Simulation summary

| Compound | Symmetry | Case | Functional | Remark | Result | experiment |
|---|---|---|---|---|---|---|
| Pd(100)\|NiO\|NiO\|MgO at +1% strain | - | - | VASP (PBE+U) | - | electronic work function φ 3.29 eV; energy of ordering 64.9 meV; ideal work of separation 0.802 J m-2 | - |
| tetragonal diplatinum silicide | - | - | r2SCAN | - | enthalpy of formation -0.77 eV atom⁻¹ | formation enthalpy -213 kJ/mol (298 K) |
| Ge in Si(001) at +3.5% strain under Cl at Δμ = −0.005 eV | - | - | Our DFT code (r²SCAN) | - | surface energy σ 0.385 J m-2; mean surface stress ⟨f⟩ 0.253 N/m; distance to the nearest phase transition 1 eV; segregation energy ΔE_seg -0.0493 eV | - |
| Al4LaC3N | No. 8 | - | r2SCAN | - | mean atomic volume 12.5 Å3/atom | - |
| La2O2(SO4) | C2/c | - | r2SCAN | - | net magnetic moment μ 0.00 Bohr magnetons per atom | - |
| crystal of Cu2O with strontium doping of 10^15 per cm³, thermally annealed at 500 °C following 860 °C growth at anion share 1 under hydrogen at 10^0 bar | - | - | HSE06 defect energies in mass-action equilibrium | hydrogen from H2 or its compound with the anion, whichever gives it the lower chemical potential | log10(compensating charge concentration [cm^-3]) 13.92 | - |
| FeOCl-type titanium nitride bromide | - | - | HSE06 | - | calculated smallest valence-to-conduction band separation at the same k-point 1.60 eV | - |
| PdSr2O3 | No. 71 | - | HSE06 | - | calculated E_gap 2.04 eV | - |
| WHoSiB2 | No. 11 | - | r2SCAN | 4f moments left out | net magnetic moment μ 0.00 Bohr magnetons per atom | - |
| LaSO4Br | No. 160 | - | r²SCAN+D3 | - | net magnetic moment μ 0.00 Bohr magnetons per atom | - |
| SnO containing 10^15.4 Na atoms/cm³, grown at 450 °C and anion richness 0.2 (0 = anion-poor, 1 = anion-rich) | - | - | VASP (PBEsol with hybrid band edges) | an upper limit | log10(compensating charge concentration [cm^-3]) 12 | - |
| ScInF6 | R-3 | carriers: electrons | HSE06 with spin-orbit coupling where it matters | - | electron effective mass 0.70 m_e | - |